Calculated properties

Crystal, Symmetry, Case, Theory, Remark, Result
monoclinic CaTiF₅ (calcium titanium fluoride), C2/c, "chlorine on the fluorine site (ClF) (site 1 of 3), site fraction 1/20", HISS, -, computed E_gap (HOMO-LUMO) 4.750 eV; net spin magnetic moment per cell 4 μ_B; largest local magnetic moment (spin contribution) 0.766 μ_B
orthorhombic Sr-Ag-Ga-Sn compound SrAg₂GaSn, Imm2, -, PET-OMAD-S (machine-learned potential), -, lowest zone-center optical phonon frequency (negative if imaginary) 61.50 1/cm
Cu2HgSiSeSTe2, Cm, -, DFT (r2SCAN), -, cell volume per atom 24.5 A^3/atom
MgLaRhSi2, F222, -, DFT (PBEsol), doubtful: it relaxed to a cell whose proportions differ from the given one's by over 8%, bulk modulus K 112 GPa
tetragonal Ag₄SnSb (silver tin antimonide), P4/mmm, -, vdW-DF3-opt1, -, average DOS within approximately ±0.2 eV of the Fermi level 0.354 states/eV per atom
rhombohedral SrS₂O₆, R3, "2D form, 2-layer-thick film", N12-SX, "doubtful: the cells may differ in a second way, such as a distortion that only some of them made, so their differences needn't come from the stated change", computed band-gap energy 7.53 eV
cubic Ta-Ru-Fe-Al compound TaRuFeAl (1 1 0), F4̄3m, d_slab = 17.0 Å, rMS-RPBEl, doubtful: it includes the strain energy of another functional's geometry, surface energy γ 2.99 J m-2
tetragonal Pt-Pd-Zn compound Pt₅PdZn₄ (1 1 0), P4/mmm, d_slab = 7.9 Å, PET-OMat-S (machine-learned potential), -, surface energy γ 1.49 J m-2